Computed values

Task: estimate the DD-PBE0 on HSE06 geometries result for a Cl–Nb defect pair (ClO–NbZr) in baddeleyite (zirconia) (charge +1, spin 1/2, on the O site with 3 Zr at a mean 2.09 Å, about C1 symmetry, nucleus: Zr with 7 O at 2.05 to 2.26 Å, 3.48 Å from the atom with the most spin) (remark: hardly checked against measurements for such a metal; the isotropic part is numerically unsure by about 3 MHz; the isotropic part lacks core polarization).
Answer: isotropic component of the ⁹¹Zr hyperfine tensor -8.12 MHz

Task: estimate the HSE06 result for a C–Si defect pair (CO–SiHf) in HZO (HfZrO4) (space group Pc, #7) (polar orthorhombic phase, Hf and Zr in alternate (001) planes, charge -1, spin 1/2, on the O site with 2 Hf and 2 Zr at a mean 2.19 Å, about C1 symmetry, nucleus: Zr with 6 O at 2.04 to 2.28 Å and 1 C at 2.33 Å, 2.33 Å from the atom with the most spin) (remark: this charge is never the stable one; the isotropic part is numerically unsure by about 3 MHz; the isotropic part lacks core polarization).
Answer: isotropic component of the ⁹¹Zr hyperfine tensor -29.0 MHz